Formula	Space group	Case	Functional	Lowest optical phonon at the zone centre (negative if imaginary) [cm⁻¹]
GeSb2Se4	R-3m	under uniaxial strain of -2.25% in the [0001] direction, other dimensions fixed	DFT (LDA)	48.00